compound  symmetry  system  theory  workfunction [eV]
(111) N1 Ni8 surface  Fm-3m  slab thickness = 12.3 Å  DFT (PBEsol)  5.36
Pt4 Rh4 Ru1  -  (100)-oriented slab, slab thickness of about 8 Å, indexed in the ordered cell, Pt atoms nearest the surface replaced with Pd  AM05  4.41